Simulation summary

fcc Cu(111)/TiN(111)/fcc Cu(111) junction with 11 atomic layers of N-terminated rock-salt TiN, written from the bottom layer up, lattice-matched with 13:9:13 surface cells, strains up to 1%, close-packed rows misoriented by 14° at the lower interface and 14° at the upper, upper lead in the same crystal orientation as the lower
functional: r²SCAN
remark: this method missed its lab check; an idealized interface
interfacial adhesion energy of the top Cu on TiN: 1.85 J/m2

the coincidence interface of Mo(001) with TiN(001), matched at 8:9 surface cells, rotated by 45°, TiN strained by -0.7% and -0.7%
functional: r²SCAN
remark: this method missed its lab check; an idealized interface; a lower structure may exist
interfacial adhesion energy: 2.26 J/m2
W_sep, each face keeping its interfacial atoms: 2.38 J/m2

hcp Ru(0001) / Zr-terminated CuAl2-type Zr2Si(110) junction, listed bottom to top, common cell with 4:1 surface unit cells, peak strain 1%, successive crystals' close-packed directions rotated 27°
functional: GGA-PBEsol
remark: the same calculation in r2SCAN missed its lab check; an idealized interface
work of adhesion between lower Ru and upper Zr2Si: 4.33 J/m2

interface joining the (111) face of fcc copper to the (110) face of CsCl-type NiAl, listed bottom to top, common cell with 20:9 surface unit cells, peak strain 2%, successive crystals' close-packed directions rotated 14°
functional: GGA-PBEsol
remark: the same calculation in r2SCAN missed its lab check; an idealized interface
work of adhesion between lower Cu and upper NiAl: 2.93 J/m2

interface formed by joining the bcc molybdenum (110) and B20 RhSi (001) surfaces, listed bottom to top, common cell with 6:2 surface unit cells, peak strain 2.5%, successive crystals' close-packed directions rotated 13°
functional: r²SCAN
remark: this method missed its lab check; an idealized interface
work of adhesion between lower Mo and upper RhSi: 3.52 J/m2

hcp Ru(0001) / 4 atomic planes of CsCl-type RuAl(110) / hcp Ru(0001) junction, bottom-up, matched 15:8:15 in-plane cells, ≤ 2.6% lattice strain, aligned close-packed directions
functional: GGA-PBEsol
remark: the same calculation in r2SCAN missed its lab check; an idealized interface
interfacial adhesion energy of the top Ru on RuAl: 4.95 J/m2

interface joining the (111) face of fcc iridium to the (110) face of CsCl-type RuSi, listed bottom to top, 13:7 surface-cell match, strain ≤ 1%, close-packed rows parallel
functional: RPBE
remark: the same calculation in r2SCAN missed its lab check; an idealized interface
work of adhesion between lower Ir and upper RuSi: 3.20 J/m2

hcp/bcc Ti(0001)/Mo(110) heterointerface, listed bottom to top, 14:15 surface-cell match, strain ≤ 0.7%, close-packed rows parallel
functional: r²SCAN
remark: this method missed its lab check; an idealized interface
Wa for Mo over Ti: 4.85 J/m2

bcc W(110) / 4 atomic planes of hcp Ti(0001) / fcc Cu(111) junction, layers given from bottom to top, coincidence supercell of 10:9:12 surface cells, strain ≤ 2.2%, close-packed directions rotated by 0° then 29° from one crystal to the next
functional: r²SCAN
remark: this method missed its lab check; an idealized interface
work of adhesion (between the lower W and the Ti): 5.02 J/m²
Ti/upper Cu interface work of adhesion: 3.30 J/m2

hcp Ru(0001) / L12 Al3Li(111) junction, listed bottom to top, 4:1 surface-cell match, strain ≤ 2.3%, close-packed rows parallel
functional: r²SCAN
remark: this method missed its lab check; an idealized interface
work of adhesion between lower Ru and upper Al3Li: 4.36 J/m2

Si-terminated fluorite CoSi2(111) / one sheet of h-BN / Si-terminated fluorite CoSi2(111) junction, listed from the bottom up, matched at 4:9:4 surface cells, close-packed rows parallel, the two leads twinned, taking the sheet's zigzag rows
functional: r²SCAN+rVV10
remark: the same calculation in r2SCAN missed its lab check; an idealized interface
work of adhesion (between the h-BN and the upper CoSi2): 0.38 J/m²

CsCl-type NiAl(110) / L12 Al3Sc(111) junction, listed bottom to top, common cell with 10:4 surface unit cells, peak strain 0.6%, successive crystals' close-packed directions rotated 6°
functional: RPBE
remark: the same calculation in r2SCAN missed its lab check; an idealized interface
work of adhesion Wad of the NiAl (lower)/Al3Sc (upper) interface: 1.96 J/m2

the CsCl-type RuAl(110) / 11 atomic planes of N-terminated rock-salt TiN(111) / CsCl-type RuAl(110) junction, listed from the bottom up, matched at 6:10:6 surface cells, strained by up to 1.6%, each crystal's close-packed rows turned from the last one's by 19° then 19°
functional: r²SCAN
remark: this method missed its lab check; an idealized interface; it has moments that may be an artifact
Wad between TiN and the overlying RuAl: 2.75 J/m2

hcp Ru(0001) / 6 atomic planes of Ta-terminated anti-CdI2-type Ta2N(0001) / hcp Ru(0001) junction, layers given from bottom to top, coincidence supercell of 9:7:9 surface cells, strain ≤ 0.2%, close-packed directions rotated by 19° then 19° from one crystal to the next
functional: GGA-PBEsol
remark: the same calculation in r2SCAN missed its lab check; an idealized interface
interfacial adhesion energy of the top Ru on Ta2N: 5.74 J/m2

the coincidence interface of tetragonal WSi2(110) with N-terminated TiN(111), matched at 4:9 surface cells, rotated by 0.2°, TiN strained by 1.2% and 0.4%
functional: r²SCAN
remark: this method missed its lab check; an idealized interface; a lower structure may exist
interfacial adhesion energy: 2.51 J/m2
W_sep, each face keeping its interfacial atoms: 3.21 J/m2

bcc Mo(110)–hcp Ru(0001)–bcc Mo(110) double-interface system (Ru thickness: 4 atomic layers), layers given from bottom to top, coincidence supercell of 14:15:14 surface cells, strain ≤ 1.8%, close-packed directions rotated by 11° then 11° from one crystal to the next
functional: r²SCAN
remark: this method missed its lab check; an idealized interface
Ru/upper Mo interface work of adhesion: 4.96 J/m2

Si-terminated fluorite CoSi2(111) / 4 atomic planes of bcc Ta(110) / Si-terminated fluorite CoSi2(111) junction, written from the bottom layer up, lattice-matched with 5:8:5 surface cells, strains up to 1%, close-packed rows misoriented by 25° at the lower interface and 25° at the upper, upper lead in the same crystal orientation as the lower
functional: RPBE
remark: the same calculation in r2SCAN missed its lab check; an idealized interface
work of adhesion (W_adh) of the upper CoSi2 to the Ta interlayer: 3.22 J/m2

bcc W(110)/Ta-terminated NaCl-type TaN(111) (7 atomic layers)/bcc W(110) stack, layers given from bottom to top, coincidence supercell of 6:5:6 surface cells, strain ≤ 1.3%, close-packed directions rotated by 19° then 19° from one crystal to the next
functional: r²SCAN
remark: this method missed its lab check; an idealized interface
interfacial adhesion energy of the top W on TaN: 5.53 J/m2

coincidence interface of Pnma NiSi(010) with two sheets of graphene, 4 surface cells on 21 of graphene, rotated 12.6°, with graphene strained by 2.4% and 1%
functional: r²SCAN
remark: this method missed its lab check; an idealized interface; a lower structure may exist
interfacial adhesion energy: 0.09 J/m2
W_sep, each face keeping its interfacial atoms: 0.08 J/m2

coincidence interface of tetragonal MoSi2(110) with Ta-terminated WC-type TaN(0001), 4:9 supercell match, relative rotation 0.1°, with the strain (2.8% and 2.5%) applied to TaN
functional: r²SCAN+rVV10
remark: the same calculation in r2SCAN missed its lab check; an idealized interface
interfacial adhesion energy: 5.17 J/m2

N-terminated rock-salt TaN(111) / bcc Mo(110) junction, listed bottom to top, common cell with 5:6 surface unit cells, peak strain 0.7%, successive crystals' close-packed directions rotated 19°
functional: RPBE
remark: the same calculation in r2SCAN missed its lab check; an idealized interface
Wad (Mo on TaN): 1.86 J/m2

the hcp Ru(0001) / 2 atomic planes of rock-salt TiN(001) / hcp Ru(0001) junction, listed from the bottom up, matched at 16:11:16 surface cells, strained by up to 2.1%, each crystal's close-packed rows turned from the last one's by 4° then 4°
functional: GGA-PBEsol
remark: the same calculation in r2SCAN missed its lab check; an idealized interface
interfacial adhesion energy of the top Ru on TiN: 2.34 J/m2

the bcc W(110) / Os2Al3-type Ru2Al3(110) junction, listed from the bottom up, matched at 13:3 surface cells, strained by up to 2%, each crystal's close-packed rows turned from the last one's by 1°
functional: GGA-PBEsol
remark: the same calculation in r2SCAN missed its lab check; an idealized interface
work of adhesion between lower W and upper Ru2Al3: 4.63 J/m2

the C54 TiSi2(001) / one sheet of h-BN / C54 TiSi2(001) junction, listed from the bottom up, matched at 1:4:1 surface cells, strained by up to 2.8%, each crystal's close-packed rows turned from the last one's by 29° then 29°, with a the shortest axis and c the longest, taking the sheet's zigzag rows
functional: vdW-DF-cx
remark: the same calculation in r2SCAN missed its lab check; an idealized interface
work of adhesion (between the h-BN and the upper TiSi2): 0.70 J/m²